DFT results

Ba2O9P2Te in P-1 was studied in r2SCAN meta-GGA, where its average linear thermal expansion coefficient at room temperature equals 12.0 10⁻⁶/K, its mean coefficient of linear thermal expansion from 300 to 1000 K equals 13.1 10⁻⁶/K, its full-QHA average linear expansion coefficient α at room temperature equals 12.8 10⁻⁶/K, its Grüneisen parameter γ at room temperature equals 0.99, its rate of pressure rise with temperature at constant volume at room temperature equals 1.9 MPa/K and its relative volume increase due to zero-point motion equals 0.72 % of volume.